crystal & space group & case & theory & result \\
\hline
trigonal GeSi5 & P3m1, no. 156 & - & GGA-PBEsol & density 2.869 g/cm³; average nearest-neighbor distance 2.361 Å; lattice parameter a 3.874 Å; unit-cell edge length c 9.487 Å; average distance from the Ge site to its 4 nearest neighbors 2.391 Å \\
CoVSi2 & P21 & - & GGA-PBEsol & density 5.830 g/cm³; average nearest-neighbor distance 2.310 Å; lattice parameter a 4.591 Å; lattice constant b 4.474 Å; unit-cell edge length c 4.606 Å; ∠(a, c) of the conventional cell 91.02 degrees \\
trigonal AlGaN2 & P3m1, no. 156 & - & rev-vdW-DF2 & density 4.908 g/cm³; average nearest-neighbor distance 1.912 Å; lattice parameter a 3.090 Å; unit-cell edge length c 15.31 Å; mean first-shell distance at the Ga site 1.940 Å \\
trigonal LuGdO3 & P3m1, no. 156 & - & GGA-PBEsol & density 9.691 g/cm³; average nearest-neighbor distance 2.237 Å; lattice parameter a 3.618 Å; unit-cell edge length c 5.747 Å; average distance from the Lu site to its 7 nearest neighbors 2.322 Å \\
orthorhombic SbBiCl4I4 & Pmmm, no. 47 & - & PBE+D3(BJ) & density 4.926 g/cm³; average nearest-neighbor distance 2.736 Å; lattice parameter a 4.163 Å; lattice constant b 8.875 Å; unit-cell edge length c 8.942 Å; average distance from the Bi site to its 2 nearest neighbors 2.677 Å \\
trigonal In2GaN2Sb & P3m1, no. 156 & - & GGA-PBEsol & density 6.781 g/cm³; average nearest-neighbor distance 2.167 Å; lattice parameter a 3.291 Å; unit-cell edge length c 11.73 Å; average distance from the N site to its 4 nearest neighbors 2.050 Å \\
MgCdCo4O8 & F-43m & +1.5% biaxial strain in the (110) plane & GGA-PBE & density 5.696 g/cm³; average nearest-neighbor distance 1.957 Å; smallest first-neighbour distance of magnesium 2.019 Å; d_max from Mg to its first coordination shell 2.043 Å; lattice strain Δd/d_0 of the (110) planes -1.409 % \\
Al3NPAs & P3m1 & - & r2SCAN meta-GGA & density 3.163 g/cm³; average nearest-neighbor distance 2.156 Å; lattice parameter a 3.661 Å; unit-cell edge length c 9.084 Å; mean first-shell distance at the Al site 2.244 Å \\